DFT results

SrMg$_2$N$_2$ [P$\bar{3}$m1, No. 164], (10$\bar{1}$1) surface plane; r2SCAN meta-GGA; ionization potential: 3.0 eV